Zr3SeS5, nanosheet
functional: GFN1-xTB (tight binding)
remark: doubtful: the cell and its end members may not have kept one structure
enthalpy of mixing from the two-dimensional end members ZrSe2 and ZrS2 of the same structure type: -10.73 meV atom⁻¹

Zr3Se2S4, nanosheet
functional: GFN1-xTB (tight binding)
remark: doubtful: the cell and its end members may not have kept one structure
enthalpy of mixing from the two-dimensional end members ZrSe2 and ZrS2 of the same structure type: -18.38 meV atom⁻¹